Formula & System & Method & Remark & Result \\
\hline
breakdown of CCHCHCHCCHCHC* into CCHCHCHC* and CHCHC* on an Rh(111) surface carrying a preadsorbed I layer of 3.0 atoms per nm² & periodic surface cell of 1.01 square nanometres & harmonic transition-state theory on rev-vdW-DF2 & this method missed its lab check on clean surfaces' barriers & log10 kf(200 °C) in s⁻¹ 2.0; log10 kf(300 °C) in s⁻¹ 4.1; log10 kf(400 °C) in s⁻¹ 5.6; lg(k_rev/s⁻¹) at 300 °C, site-normalised, unit coverages -0.3 \\
the 180° domain wall on (10-10) in wurtzite Al0.417Ga0.583N & the zigzag inversion boundary IDB*, one random arrangement of 216 sites & r2SCAN on r2SCAN+rVV10 geometries & not checked against measurements & domain-wall energy 304 mJ/m²; average activation energy per unit wall area for moving a flat domain wall by one step 563 mJ/m² \\